[PBEsol] PuMn₂Si₂(100) [I4/mmm, tetragonal], 7.6 Å slab: surface energy per unit area = 2.26 J/m²
[r²SCAN] Sc2Zr2O7 [C2/m], (110) surface, 10.6 Å film: VBM depth below vacuum = 7.09 eV
[PET-OMAD-S (machine-learned potential)] Sc₂AlInN₄ [Pm, monoclinic]: bulk elastic modulus = 147 GPa
[LDA] Cu2GeS3 [Cm]: density of states N(E) averaged over approximately EF ± 0.4 eV = 0.146 states/eV per atom
[r²SCAN] RbMgAgTe2, (100) film, about 9 Å thick, with Se for the outermost Te: VBM depth below vacuum = 4.14 eV
[LDA] Sc2ZrGa2 [P4/mbm]: calculated E_gap = 0.00 eV
[r2SCAN+rVV10] Ti₄NiGaN₂(112̄0) [P6̄m2, hexagonal], 5.9 Å slab (remark: doubtful: it includes the strain energy of another functional's geometry): surface energy per unit area = 2.36 J/m²
[rVV10] AcFBrI [R3m, rhombohedral], 2D sheet, 2 ML: energy of cleavage = 0.26 J/m²
[r²SCAN] LiBaOH [P4/nmm, tetragonal], neutral Ba-site vacancy, 32-atom supercell (remark: doubtful: the moment doesn't fit the electron count, so bands are partly filled on this k-mesh): total spin moment per cell = 1.778 μ_B, largest single-site spin moment (m_max) = 0.225 μ_B
[PBEsol+D3(BJ)] Te(0001) [P3₁21, trigonal], 6.0 Å slab: conduction band minimum below the vacuum level = 5.57 eV [measured: Te (P3121): electron affinity 4.6 eV]
[HSE06] MgCd₂ZnSe₄ [P4̄2m, tetragonal]: calculated largest gap near EF = 2.101 eV, calculated energy of the lowest unoccupied state relative to the highest occupied state = 2.101 eV
[SevenNet-0 (machine-learned potential)] WIr₂Co [Amm2, orthorhombic], neutral W-site vacancy (site 2 of 2), 32-site supercell, all Δμ = 0 relative to the elemental phases: E_f = 2.76 eV